Computed values

At the HSE06 level, SrRhIrGe2 [I-4m2] (remark: doubtful: it includes the strain energy of another functional's geometry) shows an E_f of -0.9 eV/atom. According to mBEEF, MgGdPd4In2 [R-3m] (remark: doubtful: it includes the strain energy of another functional's geometry) has an E_f of -0.8 eV/atom. According to MACE-MPA-0 (machine-learned potential), tetragonal TiNbCo₄Ag₂ [P4̄m2] has an E_f of 0.2 eV/atom. According to PBEsol, rhombohedral Mg₂Pb₃S₃Se₂ [R3̄m] has an E_f of -0.8 eV/atom.